Computed values

formula  symmetry  system  theory  shear modulus [GPa]  Young's modulus [GPa]
Nb2CuS4  P3m1  -  r2SCAN+rVV10  35  91
RbGd2CuTe4  Cmcm  -  r²SCAN  19  49
ordered Ba0.75Sr0.25O  Pm-3m  -  r²SCAN  41  105
ThHo2  Immm  -  r²SCAN  25  65
MgTa3Ru4  Pmmm  -  r²SCAN  110  287
In2BeTe4  I-4  -  r2SCAN+rVV10  20  50
NiFe3Si  R-3m  -  r²SCAN  54  148
TlPd5As  P4/mmm  -  GGA-PBEsol  59  157
Pd4Ca3Si4  Immm  -  r²SCAN  45  117
In3Ni2La3  P-62m  -  r²SCAN  19  53
SnTi3O8  P2  -  r2SCAN+U  95  248
MnSb2O6 (manganese(II) antimonate)  P321  -  r2SCAN+U  71  186
Cr4Li2Si4O13  P-1  -  r2SCAN+U  40  102
La5Sn3  P63/mcm  no spin  r²SCAN  27.5  69.1
VNb4O12  P1  -  r2SCAN+U  57  142
alpha-thorium dicarbide  C2/c  -  r²SCAN  52  136
GaFe5  Cmmm  -  r²SCAN  60  160
K2FeO4 (potassium ferrate(VI))  Pnma  -  r2SCAN+U  15  40
ZnCd2Te3  Cc  -  r2SCAN+rVV10  17  45
Pt8LaCaB2  P6/mmm  -  r²SCAN  70  186
Ti4CN3  C2/m  -  r²SCAN  205  498
VS (vanadium(II) sulfide)  P63/mmc  -  r²SCAN  66  162
Cs2Te2  P63/mmc  -  r2SCAN+rVV10  5.1  13.2
Sc2GeS  R-3m  -  r²SCAN  51  129